Simulation summary

r²SCAN gives Cr7Ge in C2/m a volume of 13 Å³ per atom.
HSE06+D3 gives N2O7Si in No. 166 a volume of 13 Å³ per atom.
r²SCAN gives NiC (nickel monocarbide) in No. 127 a volume of 9 Å³ per atom.
r²SCAN+rVV10 gives MoPt3P5 in Pnma a volume of 16 Å³ per atom.
r²SCAN gives CuF7SrZn in No. 15 a volume of 12 Å³ per atom.
r²SCAN predicts that GeS4V2 in No. 11 has a volume of 20 Å³ per atom.
r²SCAN+rVV10 predicts that FeBi in P-1 has a volume of 24 Å³ per atom.
r²SCAN+U+rVV10 predicts that MnO7RuS in No. 2 has a volume of 11 Å³ per atom.
r²SCAN+U predicts that MnO5Sr2Y in No. 113 has a volume of 14 Å³ per atom.
r²SCAN predicts that Mg2ZrO3 in P63/mmc has a volume of 10 Å³ per atom.
r²SCAN+rVV10 gives Mn4SiTe2 in No. 139 a volume of 23 Å³ per atom.
r²SCAN+rVV10 predicts that BiSe3Y in No. 11 (spin-paired calculation) has a volume of 27 Å³ per atom.